Calculated properties

RPBE predicts that Co grown pseudomorphically on clean θ-TaN(0001) with Ta termination (remark: the same calculation in r2SCAN+rVV10 missed its lab check on wetting) has a differential formation energy per atom of monolayer 1, unstrained bulk metal reference (wetting if negative) of -0.15 eV, a per-atom energy of added monolayer 2 with the unstrained bulk metal as zero of 0.41 eV, a per-atom energy of added monolayer 3 with the unstrained bulk metal as zero of 0.37 eV, a difference in surface energy between the 1 ML-covered and clean substrate, film atoms referenced to the bulk metal of -0.31 J m⁻² and an energy released per atom on forming the first monolayer from free gas-phase atoms (positive if exothermic) of 4.50 eV.

rev-vdW-DF2 gives Au on Pt(100) in pseudomorphic registry (remark: the same calculation in r2SCAN+rVV10 missed its lab check on wetting) a differential formation energy per atom of monolayer 1, unstrained bulk metal reference (wetting if negative) of -0.41 eV, a per-atom energy of added monolayer 2 with the unstrained bulk metal as zero of -0.04 eV, a per-atom energy of added monolayer 3 with the unstrained bulk metal as zero of 0.00 eV, a difference in surface energy between the 1 ML-covered and clean substrate, film atoms referenced to the bulk metal of -0.84 J m⁻², an energy released per atom on forming the first monolayer from free gas-phase atoms (positive if exothermic) of 3.78 eV and an energy per atom for the first ML to go subsurface, under the outermost substrate layer of 0.60 eV.

PBEsol predicts that a pseudomorphic Ru film on fcc Co(110) (remark: the same calculation in r2SCAN+rVV10 missed its lab check on wetting) has a differential formation energy per atom of monolayer 1, unstrained bulk metal reference (wetting if negative) of 0.57 eV, a per-atom energy of added monolayer 2 with the unstrained bulk metal as zero of 0.54 eV, a per-atom energy of added monolayer 3 with the unstrained bulk metal as zero of 0.63 eV, a difference in surface energy between the 1 ML-covered and clean substrate, film atoms referenced to the bulk metal of 1.07 J m⁻², an energy released per atom on forming the first monolayer from free gas-phase atoms (positive if exothermic) of 7.20 eV and an energy per atom for the first ML to go subsurface, under the outermost substrate layer of -0.01 eV.

rev-vdW-DF2 gives Al on Rh(110) in pseudomorphic registry (remark: the same calculation in r2SCAN+rVV10 missed its lab check on wetting) a differential formation energy per atom of monolayer 1, unstrained bulk metal reference (wetting if negative) of -2.09 eV, a per-atom energy of added monolayer 2 with the unstrained bulk metal as zero of -0.16 eV, a per-atom energy of added monolayer 3 with the unstrained bulk metal as zero of -0.19 eV, a difference in surface energy between the 1 ML-covered and clean substrate, film atoms referenced to the bulk metal of -3.26 J m⁻², an energy released per atom on forming the first monolayer from free gas-phase atoms (positive if exothermic) of 5.44 eV and an energy per atom for the first ML to go subsurface, under the outermost substrate layer of 0.21 eV.

RPBE gives Nb on Zr(0001) in pseudomorphic registry (remark: the same calculation in r2SCAN+rVV10 missed its lab check on wetting; the slab's magnetism may be an artefact) a differential formation energy per atom of monolayer 1, unstrained bulk metal reference (wetting if negative) of 0.77 eV, a per-atom energy of added monolayer 2 with the unstrained bulk metal as zero of -0.07 eV, a per-atom energy of added monolayer 3 with the unstrained bulk metal as zero of 0.29 eV, a difference in surface energy between the 1 ML-covered and clean substrate, film atoms referenced to the bulk metal of 1.34 J m⁻², an energy released per atom on forming the first monolayer from free gas-phase atoms (positive if exothermic) of 5.62 eV and an energy per atom for the first ML to go subsurface, under the outermost substrate layer of -0.42 eV.

RPBE gives Re on Rh(111) in pseudomorphic registry (remark: the same calculation in r2SCAN+rVV10 missed its lab check on wetting) a differential formation energy per atom of monolayer 1, unstrained bulk metal reference (wetting if negative) of 0.26 eV, a per-atom energy of added monolayer 2 with the unstrained bulk metal as zero of -0.11 eV, a per-atom energy of added monolayer 3 with the unstrained bulk metal as zero of -0.03 eV, a difference in surface energy between the 1 ML-covered and clean substrate, film atoms referenced to the bulk metal of 0.64 J m⁻², an energy released per atom on forming the first monolayer from free gas-phase atoms (positive if exothermic) of 6.79 eV and an energy per atom for the first ML to go subsurface, under the outermost substrate layer of -0.74 eV.

rev-vdW-DF2 gives Al on Pt(100) in pseudomorphic registry (remark: the same calculation in r2SCAN+rVV10 missed its lab check on wetting) a differential formation energy per atom of monolayer 1, unstrained bulk metal reference (wetting if negative) of -1.40 eV, a per-atom energy of added monolayer 2 with the unstrained bulk metal as zero of -0.29 eV, a per-atom energy of added monolayer 3 with the unstrained bulk metal as zero of -0.01 eV, a difference in surface energy between the 1 ML-covered and clean substrate, film atoms referenced to the bulk metal of -2.87 J m⁻², an energy released per atom on forming the first monolayer from free gas-phase atoms (positive if exothermic) of 4.75 eV and an energy per atom for the first ML to go subsurface, under the outermost substrate layer of -1.36 eV.

RPBE gives pseudomorphic Au on clean TaC(100) (remark: the same calculation in r2SCAN+rVV10 missed its lab check on wetting) a differential formation energy per atom of monolayer 1, unstrained bulk metal reference (wetting if negative) of 0.32 eV, a per-atom energy of added monolayer 2 with the unstrained bulk metal as zero of 0.00 eV, a per-atom energy of added monolayer 3 with the unstrained bulk metal as zero of -0.05 eV, a difference in surface energy between the 1 ML-covered and clean substrate, film atoms referenced to the bulk metal of 0.52 J m⁻² and an energy released per atom on forming the first monolayer from free gas-phase atoms (positive if exothermic) of 2.13 eV.

r2SCAN+rVV10 gives Ir on Ta(100) in pseudomorphic registry (remark: this method missed its lab check on wetting) a differential formation energy per atom of monolayer 1, unstrained bulk metal reference (wetting if negative) of -1.33 eV, a per-atom energy of added monolayer 2 with the unstrained bulk metal as zero of 1.06 eV, a per-atom energy of added monolayer 3 with the unstrained bulk metal as zero of 0.37 eV, a difference in surface energy between the 1 ML-covered and clean substrate, film atoms referenced to the bulk metal of -1.97 J m⁻², an energy released per atom on forming the first monolayer from free gas-phase atoms (positive if exothermic) of 8.91 eV and an energy per atom for the first ML to go subsurface, under the outermost substrate layer of 0.53 eV.

r2SCAN+rVV10 predicts that Nb on Pd(100) in pseudomorphic registry (remark: this method missed its lab check on wetting; the slab's magnetism may be an artefact) has a differential formation energy per atom of monolayer 1, unstrained bulk metal reference (wetting if negative) of 0.07 eV, a per-atom energy of added monolayer 2 with the unstrained bulk metal as zero of -0.36 eV, a difference in surface energy between the 1 ML-covered and clean substrate, film atoms referenced to the bulk metal of 0.16 J m⁻², an energy released per atom on forming the first monolayer from free gas-phase atoms (positive if exothermic) of 6.69 eV and an energy per atom for the first ML to go subsurface, under the outermost substrate layer of -1.23 eV.

rev-vdW-DF2 gives Os on Nb(110) in pseudomorphic registry (remark: the same calculation in r2SCAN+rVV10 missed its lab check on wetting; a stack has a lower form in a 2×2 cell) a differential formation energy per atom of monolayer 1, unstrained bulk metal reference (wetting if negative) of 0.41 eV, a per-atom energy of added monolayer 2 with the unstrained bulk metal as zero of 0.83 eV, a per-atom energy of added monolayer 3 with the unstrained bulk metal as zero of 0.51 eV, a difference in surface energy between the 1 ML-covered and clean substrate, film atoms referenced to the bulk metal of 0.86 J m⁻², an energy released per atom on forming the first monolayer from free gas-phase atoms (positive if exothermic) of 8.30 eV and an energy per atom for the first ML to go subsurface, under the outermost substrate layer of -0.31 eV.

PBEsol gives Os on Ir(100) in pseudomorphic registry (remark: the same calculation in r2SCAN+rVV10 missed its lab check on wetting) a differential formation energy per atom of monolayer 1, unstrained bulk metal reference (wetting if negative) of 0.56 eV, a per-atom energy of added monolayer 2 with the unstrained bulk metal as zero of 0.01 eV, a per-atom energy of added monolayer 3 with the unstrained bulk metal as zero of 0.17 eV, a difference in surface energy between the 1 ML-covered and clean substrate, film atoms referenced to the bulk metal of 1.22 J m⁻², an energy released per atom on forming the first monolayer from free gas-phase atoms (positive if exothermic) of 8.90 eV and an energy per atom for the first ML to go subsurface, under the outermost substrate layer of -0.64 eV.

rev-vdW-DF2 gives pseudomorphic Zn on Ta(100) (remark: the same calculation in r2SCAN+rVV10 missed its lab check on wetting) a differential formation energy per atom of monolayer 1, unstrained bulk metal reference (wetting if negative) of -0.75 eV, a per-atom energy of added monolayer 2 with the unstrained bulk metal as zero of -0.09 eV, a per-atom energy of added monolayer 3 with the unstrained bulk metal as zero of -0.02 eV, a difference in surface energy between the 1 ML-covered and clean substrate, film atoms referenced to the bulk metal of -1.11 J m⁻², an energy released per atom on forming the first monolayer from free gas-phase atoms (positive if exothermic) of 1.86 eV and an energy per atom for the first ML to go subsurface, under the outermost substrate layer of 1.52 eV.

r2SCAN+rVV10 predicts that Hf on Mg(0001) in pseudomorphic registry (remark: this method missed its lab check on wetting) has a differential formation energy per atom of monolayer 1, unstrained bulk metal reference (wetting if negative) of 1.08 eV, a per-atom energy of added monolayer 2 with the unstrained bulk metal as zero of -0.28 eV, a per-atom energy of added monolayer 3 with the unstrained bulk metal as zero of 0.13 eV, a difference in surface energy between the 1 ML-covered and clean substrate, film atoms referenced to the bulk metal of 1.98 J m⁻², an energy released per atom on forming the first monolayer from free gas-phase atoms (positive if exothermic) of 5.61 eV and an energy per atom for the first ML to go subsurface, under the outermost substrate layer of -0.58 eV.

PBEsol gives Ir on Zn(0001) in pseudomorphic registry (remark: the same calculation in r2SCAN+rVV10 missed its lab check on wetting) a differential formation energy per atom of monolayer 1, unstrained bulk metal reference (wetting if negative) of 0.67 eV, a per-atom energy of added monolayer 2 with the unstrained bulk metal as zero of 0.38 eV, a per-atom energy of added monolayer 3 with the unstrained bulk metal as zero of 0.13 eV, a difference in surface energy between the 1 ML-covered and clean substrate, film atoms referenced to the bulk metal of 1.84 J m⁻², an energy released per atom on forming the first monolayer from free gas-phase atoms (positive if exothermic) of 7.71 eV and an energy per atom for the first ML to go subsurface, under the outermost substrate layer of -0.61 eV.

PBEsol gives pseudomorphic Mg on monolayer WSe2 (remark: the same calculation in r2SCAN+rVV10 missed its lab check on wetting) a differential formation energy per atom of monolayer 1, unstrained bulk metal reference (wetting if negative) of 0.46 eV, a per-atom energy of added monolayer 2 with the unstrained bulk metal as zero of 0.07 eV, a per-atom energy of added monolayer 3 with the unstrained bulk metal as zero of 0.03 eV, a difference in surface energy between the 1 ML-covered and clean substrate, film atoms referenced to the bulk metal of 0.80 J m⁻² and an energy released per atom on forming the first monolayer from free gas-phase atoms (positive if exothermic) of 1.25 eV.